Simulation summary

SrCaO2 (Pnma); DFT-PBEsol; hole mass (harmonic mean over directions): 1.279 m_e; energy relative to the P-6m2 structure: -21.19 meV/atom
gallium(II) sulfide, 2D form; DFT-PBEsol; mean electron effective mass: 0.32 m_e
NiTi3Si4 (Pmc21, #26), +0.5% equibiaxial strain in (001); DFT-PBE; volume: 14.4 Å³/atom
CrMoO5S (Pm, #6), -1% equibiaxial strain in (001); HSEsol; computed smallest direct gap: 2.201 eV